First-principles data

According to PBEsol, the (101̄0) surface of Hf₆PtP₂ in P6̄2m (12.7 Å slab) has an average DOS within approximately ±0.2 eV of the Fermi level of 0.893 states/eV per atom.
At the HISS level, the (101̄0) surface of MAX-phase V₂GaC (12.6 Å slab) shows an average DOS within approximately ±0.2 eV of the Fermi level of 0.448 states/eV per atom.
According to PBEsol, the (112̄0) surface of ZrTa₂SiC₄ in P3m1 (8.4 Å slab) has an average DOS within approximately ±0.2 eV of the Fermi level of 0.312 states/eV per atom.
According to PBEsol, a (100) film of VPd₂ (thickness of about 12 Å, with substitution of the outermost Pd by Ni) has an average DOS within approximately ±0.2 eV of the Fermi level of 1.018 states/eV per atom.
According to MS0, the (100) surface of BaNi₂Ga₂ in I4/mmm (10.4 Å slab) has an average DOS within approximately ±0.2 eV of the Fermi level of 0.639 states/eV per atom.
According to LDA, the (100) surface of PtAl₃ in Pnma (6.8 Å slab) has an average DOS within approximately ±0.2 eV of the Fermi level of 0.203 states/eV per atom.
According to r2SCAN, the (101) surface of Sr₅Mg₄Zn in P4/mmm (11.9 Å slab) has an average DOS within approximately ±0.2 eV of the Fermi level of 0.927 states/eV per atom.
At the PBEsol level, the (112̄0) surface of Sc₂BiSe in R3m (5.8 Å slab) shows an average DOS within approximately ±0.2 eV of the Fermi level of 0.688 states/eV per atom.